{"compound": "CoFeNi4Pt2", "space_group": "Pmmm", "method": "LDA", "density [g/cm³]": 13.37, "mean distance to the nearest neighbour [Å]": 2.529, "lattice constant a [Å]": 3.581, "lattice constant b [Å]": 3.582, "lattice constant c [Å]": 7.163, "mean distance from the Co site to its 12 nearest neighbours [Å]": 2.530}
{"compound": "Hg3Pb3Se2Te4", "space_group": "P3m1", "method": "PBEsol", "density [g/cm³]": 6.935, "mean distance to the nearest neighbour [Å]": 2.847, "lattice constant a [Å]": 4.595, "lattice constant c [Å]": 24.77, "mean distance from the Pb site to its 4 nearest neighbours [Å]": 3.027}
{"compound": "Ge3S2Se4", "space_group": "P-3m1", "method": "r2SCAN+D3(BJ)", "density [g/cm³]": 5.076, "mean distance to the nearest neighbour [Å]": 2.504, "lattice constant a [Å]": 3.531, "lattice constant c [Å]": 18.11, "mean distance from the Ge site to its 6 nearest neighbours [Å]": 2.504}
{"compound": "ordered Si0.5Sn0.5", "space_group": "P63mc", "method": "LDA", "density [g/cm³]": 4.620, "mean distance to the nearest neighbour [Å]": 2.574, "lattice constant a [Å]": 4.196, "lattice constant c [Å]": 6.920, "shortest distance from Sn to another atom [Å]": 2.574}